Simulation summary

r2SCAN+D3(BJ) gives α-Bi2O5Se (-1.6% equibiaxial strain in (100)) a strain energy per atom of 2.746 meV per atom and an avg. in-plane stress (+ = tension) of -1.767 GPa.
PBEsol gives Sr4As2HBr (R-3m) a harmonic average of the effective mass of holes over crystal directions of 0.741 m_0, a Hill-averaged shear modulus GH of 16.24 GPa, a modulus of elasticity (Hill average) of 40.44 GPa, an elastic stiffness constant C11 of 59.39 GPa and an elastic stiffness constant C12 of 22.81 GPa.
HSE03 gives CuIrNbPt (Pmmm, #47) a calculated band-gap energy of 0.0 eV.
WC gives Al4AuCa2Pt5 (Cmmm, #65) (under uniaxial strain of +1.5% in the [001] direction) a uniaxial stress σ (positive in tension) of 3.237 GPa.